PBEsol on r²SCAN+rVV10 geometries predicts that the short-circuited W(110)/Pca2_1-Hf₀.₅Zr₀.₅O₂(001)/W(110) heterostructure (8 cation planes thick, ordered alloy, bcc W strained to fit the film, abrupt single-domain model, polarization counted from cubic fluorite, with La in place of all the outermost cations and 1/2 O removed for each outermost cation at its top interface) (remark: not checked against measurements; such voltages were far off in lab checks, mostly with the wrong sign) has a built-in voltage (top electron barrier minus bottom, at zero displacement field) of 0.21 V. LDA on r²SCAN+rVV10 geometries predicts that a shorted capacitor of polar (Pca21) Hf0.5Zr0.5O2 (001) between Mo(110) electrodes (8 cation planes thick, ordered alloy, bcc Mo strained to fit the film, abrupt single-domain model, polarization counted from cubic fluorite, with Ti in place of all the outermost cations at its top interface) (remark: not checked against measurements; such voltages were far off in lab checks, mostly with the wrong sign) has a built-in voltage (top electron barrier minus bottom, at zero displacement field) of 0.03 V. PBEsol on r²SCAN+rVV10 geometries predicts that the short-circuited Ru(0001)/Pca2_1-Hf₀.₅Zr₀.₅O₂(111)/Ru(0001) heterostructure (6 cation planes thick, ordered alloy, hcp Ru strained to fit the film, abrupt single-domain model, polarization counted from cubic fluorite, with 1/2 O removed and 1/2 F added for each outermost cation at its top interface) (remark: not checked against measurements; such voltages were far off in lab checks, mostly with the wrong sign) has a built-in voltage (top electron barrier minus bottom, at zero displacement field) of -0.15 V. r²SCAN+rVV10 gives a short-circuited TiN(111)/Hf₀.₅Zr₀.₅O₂(001)/TiN(111) capacitor with a polar Pca2_1 film and Ti-terminated electrodes (8 cation planes thick, ordered alloy, rock-salt TiN strained to fit the film, abrupt single-domain model, polarization counted from cubic fluorite, with 1/2 O removed for each outermost cation at its top interface) (remark: not checked against measurements; such voltages were far off in lab checks, mostly with the wrong sign) a built-in voltage (top electron barrier minus bottom, at zero displacement field) of 0.17 V. PBEsol on r²SCAN+rVV10 geometries gives a short-circuited metal-insulator-metal stack (metal: Pt(111), insulator: wurtzite Al₀.₆₇Sc₀.₃₃N(0001)) (8 cation planes thick, ordered alloy with zigzag chains of the rarer cation, fcc Pt strained to fit the film, abrupt single-domain model, with 1/3 N added for each outermost cation at its top interface) (remark: not checked against measurements; such voltages were far off in lab checks, mostly with the wrong sign) a built-in voltage (top electron barrier minus bottom, at zero displacement field) of 0.22 V. LDA on r²SCAN+rVV10 geometries gives a P4mm BaTiO₃(001) slab between two RuO₂-terminated SrRuO₃(001) electrodes held at the same potential (17 cation planes thick, ending in BaO, cubic perovskite SrRuO3 strained to fit the film, abrupt single-domain model, with Ca in place of all the outermost cations at its top interface) (remark: not checked against measurements; sensitive to spin; a band edge may be pinned at the Fermi level; a band edge is near the Fermi level in r2SCAN+rVV10, so carriers may spill into the film; such voltages were far off in lab checks, mostly with the wrong sign) a built-in voltage (top electron barrier minus bottom, at zero displacement field) of 0.05 V. r²SCAN+rVV10 predicts that a short-circuited metal-insulator-metal stack (metal: Al(111), insulator: wurtzite Al₀.₆₇Sc₀.₃₃N(0001)) (8 cation planes thick, ordered alloy with zigzag chains of the rarer cation, fcc Al strained to fit the film, abrupt single-domain model, with 1/3 N added for each outermost cation at its top interface) (remark: not checked against measurements; an electrode reconstructed; such voltages were far off in lab checks, mostly with the wrong sign) has a built-in voltage (top electron barrier minus bottom, at zero displacement field) of -0.14 V. LDA on r²SCAN+rVV10 geometries predicts that a capacitor at V = 0 (film: wurtzite Al₀.₆₇Sc₀.₃₃N (0001), both electrodes: TiN (111) with Ti termination) (8 cation planes thick, ordered alloy with zigzag chains of the rarer cation, rock-salt TiN strained to fit the film, abrupt single-domain model, with 2/3 N added for each outermost cation at its top interface) (remark: not checked against measurements; the electrode is strained by up to 5.6%; an electrode reconstructed; such voltages were far off in lab checks, mostly with the wrong sign) has a built-in voltage (top electron barrier minus bottom, at zero displacement field) of 0.61 V.